Simulation summary

formula, space group, system, theory, remark, result
zinc-blende SiGe, F-43m, -3.6% uniaxial strain along [001], HSE, -, calculated minimum direct band gap 2.423 eV; total energy per atom referenced to zero strain 10.38 meV atom⁻¹; tension-positive uniaxial stress -4.190 GPa
C₆H₃F₃, "C2/c, monoclinic", -, MN12-SX, -, calculated band gap E_g 5.64 eV
MnFe₅Pd₂, "Pmmm, orthorhombic", -, r²SCAN, -, V/N 13.2 Å³/atom
CaMgCu₂P₂, "P-3m1, trigonal", -, MACE-MPA-0 (machine-learned potential), -, V/N 16.9 Å³/atom
ordered Cd₀.₂₅Hg₀.₂₅Zn₀.₅Te, "Pmm2, orthorhombic", Pm order with 62% unlike pairs, HSE, -, ρ 6.179 g/cm³; mean nearest-neighbour distance 2.716 Å
Ru2IrO6, P-3m1, -1.6% biaxial strain in the (0001) plane, r²SCAN, -, calculated band gap E_g 0.00 eV
Sr2Cu2MgO2Se2, I4/mmm, at 4 GPa, revTPSS, -, calculated band gap E_g 1.46 eV
Ag₅Au₂, "C2/m, monoclinic", +2% biaxial strain in the (100) plane, GGA-PBEsol, -, N(E) within ~0.2 eV of E_F 0.263 states/eV per atom; total energy per atom referenced to zero strain 4.794 meV atom⁻¹; average in-plane stress (tensile positive) 2.346 GPa
C₂H₁₂B₂N₂, "P2₁/c, monoclinic", -, MVS, doubtful, m_e* 1.25 m0
Rh2Pd3, R-3m, -0.8% uniaxial strain along [1-100], mBEEF, -, N(E) within ~0.2 eV of E_F 1.574 states/eV per atom
RbYbSe₂, "P6₃/mmc, hexagonal", -, GGA-PBEsol, -, ρ 6.045 g/cm³; mean nearest-neighbour distance 2.956 Å; unit-cell parameter a 4.101 Å; unit-cell parameter c 15.71 Å; average nearest-neighbor distance at the 6-coordinate Rb site 3.371 Å
C₆H₁₄P₄O₄Te₂, "P-1, triclinic", +1.2% biaxial strain in the (001) plane, DD-r²SCANH, -, calculated band gap E_g 1.66 eV
Rb₂K₂ZnBi₂, "R-3m, rhombohedral", -, r²SCAN, -, Voigt–Reuss–Hill shear modulus 5.60 GPa; Young's modulus (Voigt–Reuss–Hill average) 14.51 GPa; elastic tensor component C11 21.69 GPa; elastic tensor component C12 7.44 GPa; elastic tensor component C13 4.52 GPa
MnRh2S4, Fd-3m, -, PET-OMat-S (machine-learned potential), -, V/N 18.1 Å³/atom
Ti₃Fe₂Co, "Cm, monoclinic", -, PBEsol+DMFT, -, max. long-lived d moment (PM state) 0.969 μB; maximum equal-time d-shell moment 1.994 μB; mass enhancement factor 1.843
Sr4AgAu2Bi, R-3m, -, PET-OMat-S (machine-learned potential), -, Voigt–Reuss–Hill shear modulus 11.72 GPa; Young's modulus (Voigt–Reuss–Hill average) 30.34 GPa; elastic tensor component C11 53.37 GPa; elastic tensor component C12 25.09 GPa; elastic tensor component C13 20.59 GPa; elastic tensor component C33 20.33 GPa